First-principles data

Q: What does harmonic transition-state theory on optB88-vdW//rev-vdW-DF2 give for the MoCl* → Mo* + Cl* step on Si-terminated Mo₃Si(110) carrying a preadsorbed silicon density of 5.9 per nm² (1.35 nm² cell) (remark: the same calculation in rev-vdW-DF2 missed its lab check on clean surfaces' barriers; the surface itself rearranges)?
A: The log10(k1/s⁻¹), forward step, T = 200 °C is 9.4, the log10(k1/s⁻¹), forward step, T = 300 °C is 9.9 and the log10(k1/s⁻¹), forward step, T = 400 °C is 10.2.

Q: What does r²SCAN give for an O atom (bonded to 1 Ga and 2 Zn at 1.83 to 1.99 Å) in amorphous In-Ga-Zn oxide (In:Ga:Zn = 1:3:6) (defect-free, quenched sample 8) (remark: such values missed their lab check; a learned potential made the glass)?
A: The ¹⁷O C_Q is 4.07 MHz and the quadrupole asymmetry parameter η is 0.75.

Q: What does RPBE give for the complex formed by a tungsten interstitial defect and a missing cobalt atom in CoSi₂ (cobalt disilicide) (#225) (in a hole beside the vacant site) (remark: not checked against measurements)?
A: The formation energy relative to that of off-center W on Co's site is -0.29 eV, the ΔEf relative to the most stable W site (Co-rich limit set by E_f = 0 for a native defect) is 1.42 eV, the ΔEf relative to the most stable W site (Si-rich limit set by E_f = 0 for a native defect) is 0.37 eV and the ΔEf relative to the most stable W site (midpoint chemical potentials) is 0.83 eV.

Q: What does r²SCAN give for InAlP2 (P-4m2) with C on 3.12% of the In sites (3.4×10²⁰ cm⁻³) (ordered alloy, periodic array of neutral dopants, at the undoped r2SCAN lattice, site symmetry m, no spin-orbit coupling) (remark: not checked against measurements; another form is close in energy, and other methods may prefer it)?
A: The energy of the conduction valley at 0.21 of the way from Γ to Z relative to the band edge in the undoped host is 0.134 eV, the change upon doping in the energy offset from the CBM of the conduction valley at fractional position 0.21 on the path from Γ to Z is -0.023 eV, the energy of the R conduction valley above the CBM, undoped host is 0.267 eV and the change upon doping in the energy offset of the R conduction valley from the CBM is -0.001 eV.

Q: What does HSE06 on r²SCAN+rVV10 geometries give for Zn+W co-substituted Hf₀.₅Zr₀.₅O₂ with the tetragonal P42/nmc structure (cation-site fractions: 6.25% Zn, 6.25% W) (stress-free, one quasi-random Hf14Zr14Zn2W2O64 cell) (remark: not checked against measurements)?
A: The highest occupied electronic level measured from that of the polar Pca2_1 structure, with energies lined up at the anions is -0.14 eV and the conduction band minimum relative to that of the polar Pca21 phase (aligned at the anions) is 0.20 eV.

Q: What does optB88-vdW//rev-vdW-DF2 give for ZrHI₃* on Al-terminated D0₂₃ (tI16) ZrAl₃(110) (remark: the same calculation in rev-vdW-DF2 missed its lab check)?
A: The formation energy, ΔE_form, using solid Zr, HI gas and H₂ gas as references is -6.71 eV.

Task: estimate the harmonic transition-state theory on RPBE//rev-vdW-DF2 result for the reaction Mo((CH3)3CN)(N(CH3)2)2* → Mo((CH3)3CN)(N(CH3)2)* + N(CH3)2* on Si-terminated Mo5Si3(110) (remark: a ligand is bound by another atom than usual; the barrier may be too low, as DFT didn't follow the whole path).
Answer: log₁₀(k_−1/s⁻¹), reverse step, per site with θ = 1 for each reacting adsorbate, T = 300 °C 4.1

Task: estimate the r²SCAN-D4/SMD//B3LYP-D4 result for the aqueous oxidation of the Si-Ge bond of SiH3-GeH3 (a cluster model of SiGe) by H2SO5 (3 further explicit waters, etchant at 1 mol/L, its parts already together, one-step oxidation) (remark: this method missed its lab check; the change with temperature is unreliable; another saddle is lower in this method; ωB97M-V's barriers for Ge and SiGe are far above those from measured etch rates).
Answer: log10 of the Eyring rate constant per bond (s⁻¹) at 80 °C and 1 M preassociated etchant -1.9 and log10 of the Eyring rate constant per bond (s⁻¹) at 130 °C and 1 M preassociated etchant -1.2

Q: What does r²SCAN+rVV10 give for vacancy-compensated Y-doped Pca2₁ Hf₀.₅Zr₀.₅O₂, Y on 12.5% of cation sites and vacancies on 3.12% of O sites ((111) film at +2% biaxial strain, one quasi-random Hf14Zr14Y4O62 cell, lowest unconstrained path found for polarization reversal in 32 formula units) (remark: the polar phase is strongly distorted)?
A: The volume per cation site (TS) is 34.82 Å³ and the calculated band gap (at the transition state) is 3.9 eV.

Q: What does collision-limit rate theory on r²SCAN-D4//ωB97X-D3(BJ) give for the ligand redistribution NbH₃F₂(g) + AlH₃(g) → NbH₄F(g) + AlH₂F(g) (remark: not checked against measurements; no saddle was found, and the real rate may be far lower; the pair may be trapped as a complex)?
A: The log10 of an upper limit on the rate constant (cm³ molecule⁻¹ s⁻¹) at 100 °C in the high-pressure limit is -15.0, the log10 of an upper limit on the rate constant (cm³ molecule⁻¹ s⁻¹) at 200 °C in the high-pressure limit is -13.5, the log10 of an upper limit on the rate constant (cm³ molecule⁻¹ s⁻¹) at 300 °C in the high-pressure limit is -12.5 and the log10 of an upper limit on the rate constant (cm³ molecule⁻¹ s⁻¹) at 400 °C in the high-pressure limit is -11.8.

Task: estimate the HSE result for Sc on Ga's site next to a vacancy of Ga in wurtzite GaN (P63mc) (charge 0, spin 3/2, about Cs symmetry, nucleus: N with 3 Ga at 1.94 to 1.95 Å, 3.61 Å from the atom with the most spin).
Answer: p-orbital spin population in the atom's PAW sphere 0.523 electrons

Q: What does GGA-PBEsol give for rs-Al₀.₇₅Sc₀.₂₅N with 2.08 cation% Mg and 2.08 cation% Zr (stress-free, one quasi-random Al34Sc12ZrMgN48 cell) (remark: not checked against measurements)?
A: The unit-cell edge length a is 4.192 Å.

Task: estimate the optB88-vdW//rev-vdW-DF2 result for the reaction Si3H8* → SiH3SiH2SiH2* + H* on Si-terminated tetragonal MoSi2(112) precovered with 3.6 (Cp) per nm² (1.65 nm² cell) (remark: the same calculation in rev-vdW-DF2 missed its lab check on clean surfaces' barriers; the layer rearranges into a higher form than its reference, and a lower one may exist; the search may have missed a lower arrangement of the layer).
Answer: ETS − EIS, with the adsorbed reactant as initial state 1.18 eV, Ea,rev (from separately adsorbed products) 1.16 eV and energy of the activated complex relative to the reactant in the gas phase 0.61 eV

Q: What does r²SCAN+rVV10 give for the etch step (*Ge)(*GeH)2GeH + F2(g) → (*Ge)(*GeH)2GeF + HF(g) (F2 replacing H) on Ge(110), with one H on each top Ge atom (1.36 nm² cell) (remark: not checked against measurements)?
A: The relative energy of the separated products (separated reactants = 0) is -6.06 eV.

Task: estimate the r²SCAN result for a vacancy of P next to interstitial H in zinc-blende GaP (F-43m) (charge -1, Cs symmetry, local vibrational mode: the 3rd highest of 3, a bend or wag of H across its bond to Ga) (remark: less sure, as it changed much with one k-point).
Answer: KE(defect H)/KE(mode) 0.92, kinetic energy distribution (KED) fraction for one gallium atom 1.60 Å from the defect's hydrogen 0.03 and angle of the mode eigenvector to a ⟨111⟩ axis at the defect's hydrogen atom 27 deg

Q: What does rev-vdW-DF2 on r²SCAN+rVV10 geometries give for the reaction Al-O + NH3 → Al-NH2 + H-O of one molecule with one Al-O bond in non-crystalline Al₃O₃N (at one 1.86 Å bond picked as typical, with the attacked Al bonded to 5 O and 1 N, and the leaving O to 3 Al at angles of 129° and 140° to the bond) (remark: barely checked against measurements; a learned potential made the glass; other bonds change too; probably about 0.2 eV too low, to judge by coupled cluster on molecules; the search is unsure in glasses with a metal; includes a lasting rearrangement of the glass)?
A: The TS energy (relative to the isolated molecule and bare glass) is 3.66 eV.